First-principles data

double perovskite Ca2CoTeO6 by r²SCAN+U -> bulk modulus 147 GPa
ZnBe2Se3 [Cc] by r²SCAN+rVV10 -> bulk modulus 76 GPa